- post-perovskite MgGeO3 (Cmcm), Fe substituting for Ge, 1 in 6: DFT (PBEsol) calculated gap between filled and empty levels 0.336 eV